crystal & case & theory & remark & activation energy E$_{a}$ (reference: reactants adsorbed separately) [eV] \\
\hline
surface step BH$_{3}$* + F* → BH$_{2}$* + HF* on the (111) face of molybdenum & - & optB88-vdW//rev-vdW-DF2 & the same calculation in rev-vdW-DF2 missed its lab check & 1.42 \\
the reaction Rh(C2H4)2(acac)* + O* → Rh(C2H4)2* + CH3C(O)2CHC(CH3)O* on Rh(111) & acac: acetylacetonate & rev-vdW-DF2 & this method missed its lab check; only an estimate, as no saddle converged & 1.57 \\
reaction of adsorbed cyclo[C(CHCH$_{2}$)CHCHCHCHCH] with adsorbed O to adsorbed cyclo[C(CHCH)CHCHCHCHCH] and OH on Ru(0001) & - & optB88-vdW//rev-vdW-DF2 & the same calculation in rev-vdW-DF2 missed its lab check & 1.58 \\
reaction Rh(Me-amd)(CO)2* + H* → Rh(CO)2* + HMe-amd* on Al/Rh-terminated RhAl(110) & HMe-amd: N,N'-dimethylacetamidine, Me-amd: N,N'-dimethylacetamidinate & rev-vdW-DF2 & this method missed its lab check; the saddle is only one stage's, and another may be higher; DFT didn't follow the whole path & 1.17 \\
elementary step IrF$_{6}$* + Si* ⟶ IrF$_{5}$* + SiF* on Si-precovered Ir(111) at 7.8 Si per nm² & 1.03 nm² cell & rev-vdW-DF2 & this method missed its lab check on clean surfaces' barriers; the surface itself rearranges; an adsorbed state may be short-lived; it may split as it lands; only an estimate, as no saddle converged; the top lies below the separated reactants or products & -0.91 \\
MoCl_ads + H_ads -> Mo_ads + HCl_ads on Mo$_{5}$Si$_{3}$(110) (Si-terminated) & - & r²SCAN+rVV10//rev-vdW-DF2 & the same calculation in rev-vdW-DF2 missed its lab check; the saddle is mainly another motion than the bond's breaking; the top lies below the separated reactants or products & 2.67 \\
surface step CH$_{3}$N(CH$_{3}$)CHC(CH$_{2}$)O* + O* → CH$_{3}$N(CH$_{2}$)CHC(CH$_{2}$)O* + OH* on the (111) face of copper & - & optB88-vdW//rev-vdW-DF2 & the same calculation in rev-vdW-DF2 missed its lab check & 0.53 \\
reaction TaCl$_{5}$* + H* → TaCl$_{4}$* + HCl* on Si-terminated TaSi$_{2}$(10$\bar{1}$2) & - & optB88-vdW//rev-vdW-DF2 & the same calculation in rev-vdW-DF2 missed its lab check & 1.58 \\
the reaction Ti(CH3)Br3* + H* → TiBr3* + CH4* on Al-terminated γ-TiAl(110) & - & RPBE//rev-vdW-DF2 & a much lower path may exist & 1.29 \\
reaction NH* + O* → OH* + N* on Si-terminated ZrSi2(021) (axes c < a < b) & - & optB88-vdW//rev-vdW-DF2 & the same calculation in rev-vdW-DF2 missed its lab check & 1.28 \\
the reaction 2 NH2* → NH3* + NH* on Hf/N-terminated HfN(100) & - & r²SCAN+rVV10//rev-vdW-DF2 & the same calculation in rev-vdW-DF2 missed its lab check; the program warned about an electronic state; the top lies below the separated reactants or products & 0.78 \\
*MoCl$_{4}$ + *SiH$_{3}$ → *MoCl$_{3}$ + *SiH$_{3}$Cl on Si-terminated Mo$_{3}$Si(110) & - & optB88-vdW//rev-vdW-DF2 & the same calculation in rev-vdW-DF2 missed its lab check & 0.69 \\
surface step Pt(CH$_{3}$)* + O* → Pt(CH$_{2}$)* + OH* on the (111) face of platinum & - & RPBE//rev-vdW-DF2 & - & 1.74 \\
reaction H2* + I* → HI* + H* on Si-terminated TiSi(210) (axes b < c < a) & - & optB88-vdW//rev-vdW-DF2 & the same calculation in rev-vdW-DF2 missed its lab check & 1.45 \\
reaction MoF6* + Si* → MoF5* + SiF* on Si-terminated hexagonal MoSi2(10-11) & - & optB88-vdW//rev-vdW-DF2 & the same calculation in rev-vdW-DF2 missed its lab check; the surface itself rearranges; a lower path, on which other bonds change too, may exist; only an estimate, as no saddle converged; further bonds break past the saddle & 1.15 \\
reaction Ni(CH$_{2}$CHCH$_{2}$)$_{2}$* + H* → Ni(CH$_{2}$CHCH$_{2}$)* + CH$_{3}$CHCH$_{2}$* on the Ni/Si-terminated NiSi(111) surface & - & rev-vdW-DF2 & this method missed its lab check; a much lower path may exist & 1.50 \\
reaction NH$_{3}$* + I* → NH$_{2}$* + HI* on the Al/Ir-terminated IrAl(110) surface & - & optB88-vdW//rev-vdW-DF2 & the same calculation in rev-vdW-DF2 missed its lab check & 1.67 \\
*ScCl$_{3}$ + *AlH$_{2}$ → *AlH$_{2}$Cl + *ScCl$_{2}$ on the mixed Al/Sc-terminated Al$_{3}$Sc(111) surface & - & RPBE//rev-vdW-DF2 & the saddle is only one stage's, and another may be higher; DFT didn't follow the whole path; the top lies below the separated reactants or products & 0.71 \\
*AlH(CH$_{3}$)$_{2}$Cl + *CoCl → *Al(CH$_{3}$)$_{2}$Cl + *CoHCl on the mixed Al/Co-terminated CoAl(110) surface & - & RPBE//rev-vdW-DF2 & the program warned about an electronic state; the path may rise further; only an estimate, as no saddle converged & 1.18 \\
step Si$_{3}$H$_{8}$* + Br* → SiH$_{3}$SiH$_{2}$SiH$_{2}$* + HBr* on the Si-terminated (112) facet of the tetragonal phase of WSi$_{2}$ & - & RPBE//rev-vdW-DF2 & - & 1.56 \\
the reaction WOF4* + Al* → WOF3* + AlF* on W(110) & - & optB88-vdW//rev-vdW-DF2 & the same calculation in rev-vdW-DF2 missed its lab check; the path may rise further; only an estimate, as no saddle converged & 0.01 \\
the reaction Co(Me-amd)* + H* → Co* + HMe-amd* on Co(0001) & HMe-amd: N,N'-dimethylacetamidine, Me-amd: N,N'-dimethylacetamidinate & rev-vdW-DF2 & this method missed its lab check; the saddle is only one stage's, and another may be higher; DFT didn't follow the whole path & 1.62 \\